formula & system & method & remark & result \\
\hline
N2H4* + F* → NH2NH* + HF* on Mo(321) (10.8 F/nm² precoverage) & periodic surface cell of 1.11 square nanometres & RPBE//rev-vdW-DF2 & the layer rearranges into a higher form than its reference, and a lower one may exist & barrier height from the separately adsorbed reactants 0.98 eV \\
(0001) surface of β-Si3N4 with OH and NH coverages of 6.0 and 6.0 nm⁻² & ordered monolayer of the silanetriol C7H10O3Si (O-H* + R-Si(OH)3 → O-Si(OH)2R* + H2O, R = benzyl), coverage 4 molecules nm⁻², 2 per surface cell & rev-vdW-DF2 & not checked against measurements; the silanes aren't cross-linked; the uncoated surface has a lower, rebuilt form & ΔE_rxn per molecule (vs uncoated surface + gas, negative if favourable) -0.81 eV; area-normalised energy of reaction between the uncoated substrate and the vapour (negative when exothermic) -3.2 eV/nm² \\